{"compound": "tetragonal Zr2RhNiCu2In2", "space_group": "P-4m2, #115", "system": "neutral Ni(Cu) (site 1 of 2), calculated in a cell of 32 atoms", "method": "PBEsol", "mean density of states in a window of roughly ±0.4 eV centred on E_F [states/eV per atom]": 0.590}
{"compound": "rhombohedral V2AlN (vanadium aluminum nitride)", "space_group": "R-3m, #166", "system": "neutral vanadium-on-Al antisite defect, calculated in a cell of 28 atoms", "method": "rMS-RPBEl", "mean density of states in a window of roughly ±0.4 eV centred on E_F [states/eV per atom]": 0.828}
{"compound": "orthorhombic Si2CGe", "space_group": "Pmm2, #25", "system": "neutral V(Ge) (site 3 of 3), calculated in a cell of 48 atoms", "method": "HSE06", "mean density of states in a window of roughly ±0.4 eV centred on E_F [states/eV per atom]": 0.087}
{"compound": "monoclinic Co3NiGe8 (cobalt nickel germanide)", "space_group": "C2, #5", "system": "neutral V(Co) (site 3 of 3), calculated in a cell of 36 atoms", "method": "PBEsol", "mean density of states in a window of roughly ±0.4 eV centred on E_F [states/eV per atom]": 0.364}
{"compound": "Ge3Si2C", "space_group": "P3m1", "system": "neutral C-on-Ge antisite (next to 3 Ge and 1 Si), 24-atom cell", "method": "mTASK", "mean density of states in a window of roughly ±0.4 eV centred on E_F [states/eV per atom]": 0.078}
{"compound": "triclinic Ta2Sn3Se10 (tantalum tin selenide)", "space_group": "P-1, #2", "system": "Bi(Sn) (site 1 of 2), 1 of 6 replaced", "method": "LDA", "mean density of states in a window of roughly ±0.4 eV centred on E_F [states/eV per atom]": 0.294}
{"compound": "Ti6RuAlC4", "space_group": "P-6m2", "system": "neutral Ti vacancy (site 3 of 3), 48-atom cell", "method": "r2SCAN+rVV10", "mean density of states in a window of roughly ±0.4 eV centred on E_F [states/eV per atom]": 0.387}
{"compound": "tetragonal Ca8BiSb5 (calcium bismuth antimonide)", "space_group": "I-4, #82", "system": "In(Sb) (site 1 of 2), 1 of 10 replaced", "method": "PBEsol", "mean density of states in a window of roughly ±0.4 eV centred on E_F [states/eV per atom]": 0.340}